First-principles data

La2CoRh2Ni (space group C2/m) by DFT-r2SCAN → mean density of states in a window of roughly ±0.2 eV centred on EF 0.714 states/eV per atom
orthorhombic NbV2Si6 (niobium vanadium silicide) (space group C222, #21) by N12 → mean density of states in a window of roughly ±0.2 eV centred on EF 0.516 states/eV per atom
2H-NbSe2, +3% shear strain between [1-100] and [0001] by HSE06+D3(BJ) → mean density of states in a window of roughly ±0.2 eV centred on EF 0.730 states/eV per atom, strain energy per atom 0.688 meV atom⁻¹, shearing stress (τ) 0.318 GPa
tetragonal intermetallic Pt2CoAl3 (space group P4/mmm, #123), +0.75% uniaxial strain along [110] by HISS → mean density of states in a window of roughly ±0.2 eV centred on EF 0.201 states/eV per atom
LaHfAu2Ga2 (space group P-6m2) by DFT-r2SCAN → mean density of states in a window of roughly ±0.2 eV centred on EF 0.671 states/eV per atom, intraband plasma frequency ωp (isotropic average) 3.619 eV, ħω_p,ab 3.628 eV, intraband plasma frequency ωp (E ∥ c) 3.602 eV, direction-averaged ρλ 16.84 10⁻¹⁶ Ω m², ρλ figure of merit for basal-plane transport 19.30 10⁻¹⁶ Ω m²
orthorhombic intermetallic Ti3Mn (space group Immm, #71), at 6 GPa by DFT-PBEsol → mean density of states in a window of roughly ±0.2 eV centred on EF 0.956 states/eV per atom, mean magnitude of the group velocity on the Fermi surface 2.807 10⁵ m/s
Al2HfN2 (space group R-3m), on the lattice of Sc2HfN2 by r2SCAN+D3(BJ) → mean density of states in a window of roughly ±0.2 eV centred on EF 0.252 states/eV per atom
cubic TaNiSi (tantalum nickel silicide) (space group F-43m, #216), +2% biaxial strain in the (001) plane by TM → mean density of states in a window of roughly ±0.2 eV centred on EF 0.714 states/eV per atom, mean magnitude of the group velocity on the Fermi surface 3.845 10⁵ m/s, strain energy per atom 10.54 meV atom⁻¹, half-trace of the in-plane stress tensor (compression negative) 5.971 GPa